DFT results

Q: What does r2SCAN+rVV10//rev-vdW-DF2 give for the reaction Mo((CH3)3CN)2(N(CH3)2)2* → Mo((CH3)3CN)2(CH3NCH2)(N(CH3)2)* + H* on Mo(110) precovered with 1.7 N(CH3)2 per nm² (lateral cell area: 1.75 nm²) (remark: the same calculation in rev-vdW-DF2 missed its lab check on clean surfaces' barriers)?
A: The barrier height from the adsorbed reactant to the transition state is 0.46 eV, the transition-state energy referenced to the vapor-phase reactant is -4.19 eV and the change in transition-state energy from the clean surface, with both energies relative to the gas is 0.64 eV.

Task: estimate the RPBE//rev-vdW-DF2 result for the reaction (CH3)2NNH2* → N(CH3)2* + NH2* on Ru(0001) precovered with 1.9 (EtCp) per nm² (lateral cell area: 1.59 nm²) (remark: the reactant is unbound in this method, so this means little).
Answer: barrier height from the adsorbed reactant to the transition state 0.45 eV